Calculated properties

Within PBEsol, a nanosheet of H1 O3 P1 Sn1 (+2.25% uniaxial strain in its plane, at right angles to a shortest lattice vector) is found to have a CBM depth below vacuum of 2.03 eV.
A nanosheet of Ge1 Se2 Sn1 was studied in LDA, where its CBM depth below vacuum equals 4.26 eV.
Within LDA, a nanosheet of Pb2 S1 Se1 (remark: doubtful) is found to have a CBM depth below vacuum of 3.33 eV.
A sheet of BiSbTe3 was studied in LDA, where its CBM depth below vacuum equals 4.55 eV.
A nanosheet of In4 S1 Se1 Te2 (+0.75% uniaxial strain along a shortest lattice vector) was studied in HSE06@PBE (remark: doubtful), where its CBM depth below vacuum equals 4.12 eV.
A nanosheet of Bi2 Ge1 Te4 (+1% uniaxial strain along a shortest lattice vector) was studied in WC (remark: doubtful), where its CBM depth below vacuum equals 4.43 eV.
Within HSE06@PBE, a nanosheet of Se1 Sn1 (+0.75% biaxial strain in its plane) is found to have a CBM depth below vacuum of 3.35 eV.
A nanosheet of F2 I2 Sn1 Sr1 was studied in LDA (remark: doubtful), where its CBM depth below vacuum equals 4.14 eV.
A sheet of SnSSe (-1.5% uniaxial strain in its plane, at right angles to a shortest lattice vector) was studied in PBEsol+D3(BJ) (remark: doubtful), where its CBM depth below vacuum equals 5.57 eV.
A nanosheet of S2 Sn1 was studied in HSE06, where its CBM depth below vacuum equals 5.05 eV.
Within PBEsol, a nanosheet of Ag1 Bi1 Cl4 is found to have a CBM depth below vacuum of 4.58 eV.
A nanosheet of Pt1 S4 Sn1 (on the lattice of SnPtSe4) was studied in PBEsol, where its CBM depth below vacuum equals 4.96 eV.
A nanosheet of Ga1 In1 S2 was studied in PBEsol+D3 (remark: doubtful), where its CBM depth below vacuum equals 4.55 eV.
Within WC, a sheet of Cu2WS4 (+1% biaxial strain in its plane) is found to have a CBM depth below vacuum of 4.13 eV.
Within revTPSS, a sheet of CrCl3 is found to have a CBM depth below vacuum of 4.82 eV.
A nanosheet of O1 Sn1 was studied in PBE, where its CBM depth below vacuum equals 2.73 eV.
Within PBE, a nanosheet of As1 B1 is found to have a CBM depth below vacuum of 4.10 eV.
A nanosheet of Pt1 S1 Se5 Sn2 (+3% biaxial strain in its plane) was studied in PBE (remark: doubtful), where its CBM depth below vacuum equals 4.67 eV.
Within PBE, a nanosheet of Bi1 S6 Sb3 (+2% uniaxial strain in its plane, at right angles to a shortest lattice vector) (remark: doubtful) is found to have a CBM depth below vacuum of 3.84 eV.
Within PBE+D4, a sheet of Bi2Te3 (+2.25% biaxial strain in its plane) is found to have a CBM depth below vacuum of 4.64 eV.
A nanosheet of Se1 Te1 W1 was studied in WC, where its CBM depth below vacuum equals 3.30 eV.
Within LDA, a nanosheet of Pt2 S2 Se4 Ti1 (remark: doubtful) is found to have a CBM depth below vacuum of 5.22 eV.
A nanosheet of S4 Sn1 Ti1 (+1.5% biaxial strain in its plane) was studied in PBE, where its CBM depth below vacuum equals 6.35 eV.
Within PBEsol, a nanosheet of Mo1 S1 Se1 (+3% biaxial strain in its plane) (remark: doubtful) is found to have a CBM depth below vacuum of 4.07 eV.
A sheet of GaSBr was studied in LDA, where its CBM depth below vacuum equals 5.05 eV.
Within HSE06@PBE, a nanosheet of Ga4 S1 Se1 Te2 (-1% uniaxial strain along a shortest lattice vector) (remark: doubtful) is found to have a CBM depth below vacuum of 3.62 eV.
Within PBE+D3, a nanosheet of Ga2 Sb4 Se6 Te3 (remark: doubtful) is found to have a CBM depth below vacuum of 4.34 eV.
A nanosheet of Mo1 S4 W1 (-1.5% uniaxial strain along a shortest lattice vector) was studied in PBE, where its CBM depth below vacuum equals 4.02 eV.
Within HSE06, a nanosheet of O4 W1 Zn1 (+1% biaxial strain in its plane) is found to have a CBM depth below vacuum of 3.79 eV.
Within PBEsol, a nanosheet of In2 S1 Se1 (remark: doubtful) is found to have a CBM depth below vacuum of 4.56 eV.
Within PBE, a nanosheet of Mo1 Se1 Te1 (remark: doubtful) is found to have a CBM depth below vacuum of 3.50 eV.
A nanosheet of Sb2 Se3 was studied in HSE06, where its CBM depth below vacuum equals 4.73 eV.